DFT results

- Pb2HgB2O6 in R-3m: MACE-MPA-0 (machine-learned potential) (remark: without LO-TO splitting) ω_max(Γ) 1110 cm⁻¹
- BaMn4O8 in R-3m, #166: SevenNet-l3i5 (machine-learned potential) volume 15.4 A^3/atom
- Fe9PtSn2 in Cmmm: DFT-PBEsol calculated band gap 0.00 eV
- PbO, sheet: DFT (LDA) electron affinity (EA) 2.31 eV
- ordered ScTe0.5Se0.5 in P3m1, #156, +1.6% biaxial strain in the (0001) plane: r2SCAN+D3(BJ) strain energy 3.838 meV/atom, average in-plane stress (tensile positive) 1.569 GPa
- ordered Cu2Sb0.5As0.5 in P4mm, #99: DFT-PBE volume 15.6 A^3/atom
- ordered MnS0.5Te0.5 in P21/m, #11, -2.4% uniaxial strain along [001], other dimensions held: DFT-PBE mean distance to the closest neighbouring atom 2.611 Å, shortest bond length from Mn to its first coordination sphere 2.543 Å, longest Mn–X distance (X = first-shell neighbor) 2.865 Å
- PbSnSSe in R3m, #160, -1% biaxial strain in the (0001) plane: optB88-vdW calculated Eg^dir 0.325 eV
- MgTiO3 (magnesium titanium trioxide) in P4mm, #99: rev-vdW-DF2 (remark: doubtful) direction-averaged hole mass mh (harmonic mean) 1.421 m0
- K4ZnP2 in R-3m, #166, +3% biaxial strain in the (0001) plane: DFT-PBE calculated Eg^dir 1.022 eV
- YNbO4 (yttrium orthoniobate) in Cmmm, #65: LAK vt (polycrystal) 4.002 km s⁻¹, θD from elastic constants 558.7 K
- LaGa2 in P6/mmm, on the lattice of LaCu2: DFT-PBE calculated band gap 0.00 eV
- Ag2CrGeO5 in P4/nmm, #129: DFT-r2SCAN net magnetization 0.22 Bohr magnetons per atom
- TiNbO4 in I-4m2, #119, +3.38% shear strain between [100] and [001]: DFT-PBEsol density of states N(E) averaged over approximately EF ± 0.2 eV 0.577 states/eV per atom, spin polarization near the Fermi level 53.48 %, highest spin moment of any atom 0.293 μB, strain energy 1.234 meV/atom, shear stress component 0.998 GPa
- tetradymite-type Sb2SeTe2 in R-3m, #166, +1.6% biaxial strain in the (0001) plane: PBE+D3(BJ) lattice strain Δd/d0 of the (0001) planes -1.758 %
- Se in P3121: SCAN electron effective mass 0.12 m0
- InBAl2N4 in P3m1, #156: PET-MAD-S 1.6 (machine-learned potential) ΔEf -0.80 eV per atom
- LiGaO2 (lithium metagallate) in P4/mmm, #123, -1.6% uniaxial strain along [001]: PW91 (remark: doubtful) direction-averaged hole mass mh (harmonic mean) 1.174 m0
- W2MoO9 in Cmmm, #65, +0.75% uniaxial strain along [010]: DFT-PBE (remark: doubtful: the gap is so narrow that the bands may be inverted) electron effective mass 0.23 m0
- ScB7N8 in Cm, #8, +3% uniaxial strain along [010]: DFT (LDA) (remark: doubtful) direction-averaged hole mass mh (harmonic mean) 1.965 m0
- wurtzite GaP in P63mc, +2.4% uniaxial strain along [11-20], other dimensions held: DFT-PBEsol mean distance to the closest neighbouring atom 2.363 Å, shortest bond length from P to its first coordination sphere 2.363 Å, longest P–X distance (X = first-shell neighbor) 2.377 Å
- Sc2In2GaN5 in Cm, #8: DFT-PBEsol frequency of the lowest Γ-point optical mode (negative values denote imaginary frequencies) 112.9 cm⁻¹, mean high-frequency relative permittivity 9.368, orientationally averaged refractive index in the long-wavelength limit 3.061
- Li2NiO2 in Immm, #71: BLYP calculated band gap 0.75 eV
- ordered AlAs0.5Sb0.5 in P-4m2, #115: DFT (LDA) frequency of the lowest Γ-point optical mode (negative values denote imaginary frequencies) 74.22 cm⁻¹